compound & symmetry & case & functional & remark & highest zone-center phonon [cm-1] \\
\hline
hexagonal AlNO₄ & P6₃mc, hexagonal & - & SevenNet-l3i5 (machine-learned potential) & without LO-TO splitting & 1190 \\
cubic TaCu₃Se₄ & P4̄3m, cubic & - & DFT-r2SCAN & without LO-TO splitting & 279 \\
trigonal ordered HgSe₀.₅Te₀.₅ & P3m1, trigonal & under uniaxial strain of +2% in the [112̄0] direction & Stillinger-Weber (force field) & without LO-TO splitting & 205 \\
rhombohedral GaMgNi₄Mn₂ & R3̄m, rhombohedral & - & MACE-MPA-0 (machine-learned potential) & without LO-TO splitting & 325 \\